Calculated properties

Task: estimate the r2SCAN result for GaAl2BAs4 (Imm2).
Answer: volume 20.8 Å³/atom

Task: estimate the r2SCAN result for Sc2AsSb (Fd-3m).
Answer: density 5.184 g/cm³, mean distance to the nearest neighbour 2.805 Å and lattice constant a 11.37 Å

Task: estimate the MN15-L result for AgNbWO6 (P-421m) (remark: doubtful).
Answer: hole mass (harmonic mean over directions) 3.965 m_e

Task: estimate the PBEsol result for CaCd2P2 (P-3m1).
Answer: lowest optical phonon at the zone centre (negative if imaginary) 76.12 cm⁻¹

Task: estimate the r2SCAN result for Ru6SiSb (P4/mmm) (remark: doubtful: it relaxed to a cell whose proportions differ from the given one's by over 8%).
Answer: volume 14.5 Å³/atom

Task: estimate the EAM (force field) result for Ta2W5 (R-3m).
Answer: volume 16.4 Å³/atom

Q: What does HISS give for CrV3P4 (Pm)?
A: The theoretical band gap is 0.00 eV.

Q: What does PBEsol give for MgCdHg2Se4 (P3m1) (P3m1 site ordering, fraction of unlike pairs = 30%)?
A: The volume is 28.1 Å³/atom.

Q: What does PBEsol give for CsRbCu2SbP (P-3m1)?
A: The density of states within about 0.4 eV of the Fermi level is 0.660 states/eV per atom.

Task: estimate the LDA result for Sc6AlGaN8 (C2) (remark: doubtful: it includes the strain energy of another functional's geometry).
Answer: energy of formation -1.98 eV/atom

Task: estimate the SevenNet-l3i5 (machine-learned potential) result for Ba2NbIrO6 (Fm-3m) (remark: without LO-TO splitting).
Answer: top optical phonon 694 cm-1

Task: estimate the rSCAN result for Pb2SSe (P4/mmm).
Answer: volume 27.9 Å³/atom